{"formula": "AlSb", "case": "tellurium-on-antimony substitution", "xc": "r²SCAN+rVV10", "nearest-neighbor Te-Al distance (charge state -1) [Å]": 2.70, "displacement of Te from the lattice site in charge state -1 [Å]": 0.24}